Calculated properties

Calculations on initially bare MgO(100), after adsorbing 0.7 HBr per nm² (1.41 nm² cell) with r²SCAN+rVV10 (remark: from a provisional projection) yield a baseline mean ICOHP per surviving O–Mg back bond, prior to modification, surface O that goes on to bond 1 added H of -1.44 eV and a final-state average ICOHP of the unbroken back bonds to Mg of surface O atoms having 1 added H neighbours of -0.94 eV.